formula  space group  system  functional  remark  relaxed work of separation W_sep in the 1×1 surface cell (both surfaces combined) [J m⁻²]
TaN  P-62m  mode I cleavage on (10-10), ε-phase structure, cut between atomic planes 1.50 Å apart, with Ta and N outermost on one side and Ta on the other  RPBE on rescaled r²SCAN geometries  not checked against measurements; may be of another magnetic state; may depend on the slab's thickness  5.42
Al2O3  R-3c  mode I cleavage on (01-11), corundum-type structure, a corrugated cut whose sides interlock by 0.44 Å, with O outermost on both sides  PBEsol on rescaled r²SCAN geometries  not checked against measurements; may depend on the slab's thickness  4.35